Computed values

Q: What does GGA-PBEsol give for the band of the bend of CH bonded to two C and Ru (the 2nd highest in wavenumber of 6 such; one mode per cell) at the reacting site before the step O-Ru(C5H5)(CO)2* + H2O → O-Ru(OH)(CO)2* + CpH (earlier: RuCpEt(CO)2 binds at O-H and loses Et as C2H6) on α-cristobalite SiO2(101) surface with 4.9 single silanol groups per nm² (slab model with a cell area of 1.6 nm²) (remark: such values missed their lab check in r2SCAN+rVV10)?
A: The ν̃_harm is 1225 cm⁻¹.